Computed values

At the rev-vdW-DF2 level, SiHCl₃ on the Si-terminated tetragonal MoSi₂(112) surface at an initial Cl coverage of 8.1 atoms/nm² (1.24 nm² cell) (remark: the surface itself rearranges; the layer has a lower arrangement that the search missed; may include a further rebuilding of the surface) shows a longest chlorine-silicon bond length in the adsorbate of 2.05 angstrom and a Si–H bond length in the adsorbate of 1.48 angstrom.